## sigma-5 (310)[001] symmetric tilt grain boundary in fcc Al with Si impurity, replacing Al at the most compressed boundary site, coverage of one solute atom per 1.01 nm²
r2SCAN results
remark: this method missed its lab check
segregation energy from a substitutional site in bulk Al (negative if bound): -0.04 eV